1. α-PbO2-type TiO2 with 1 In for Ti and 1 P for Ti in 16 formula units, lowest arrangement found, stress-free, space group P1: r2SCAN+rVV10 (remark: not checked against measurements; the α-PbO2-type cell's phonons weren't tested) length of the shortest cell axis 4.545 Å, second-largest lattice parameter 4.873 Å, maximum lattice parameter 5.587 Å, cell volume per formula unit 30.93 Å³, largest deviation of an atom from its ideal position 0.60 Å